## t-ZrO2 (100) slab in vacuum (P42/nmc, 8 cation layers), reference cell for hkl: 3.6 × 3.6 × 5.2 Å, adsorbate loading per face: 3 H2O per 37 Å²
r2SCAN+rVV10 results
remark: not checked against measurements
mean Bader charge of H2O bound to no cations (at the surface): 0.00 e
mean bond length of H2O bound to 1 cation (at the surface): 2.29 Å
mean Bader charge of H2O bound to 1 cation (at the surface): 0.01 e

## M-phase (P21/c) Hf0.5Zr0.5O2 (010) film with 6 layers of metal ions and vacuum on both sides, layered Hf/Zr ordering, 3 adsorbed H2O per face, 27 Å² surface cell
r2SCAN+rVV10 results
remark: not checked against measurements; some molecules are loosely bound and turn easily; sensitive to the arrangement of H
mean Bader charge of H2O bound to no cations (at the face with the lower vacuum level): -0.01 e

## a free-standing (110) film of 4 cation layers cut from non-polar orthorhombic (Pbcn) HfO2, indexed on a 4.9 × 5.7 × 5.2 Å cell, with 3 H2O taken up on each face per 39 Å² cell
r2SCAN+rVV10 results
remark: not checked against measurements
mean Bader charge of H2O bound to no cations (at the surface): 0.00 e

## a free-standing (100) film of 6 cation layers cut from β (C2/m) Ga2O3, indexed on a 12.2 × 3.0 × 5.8 Å cell, 2×1 cell, with 4 H2O taken up on each face per 35 Å² cell
r2SCAN+rVV10 results
remark: not checked against measurements
mean Bader charge of H2O bound to no cations (at the surface): 0.00 e
mean bond length of H2O bound to 1 cation (at the surface): 2.04 Å
mean Bader charge of H2O bound to 1 cation (at the surface): 0.03 e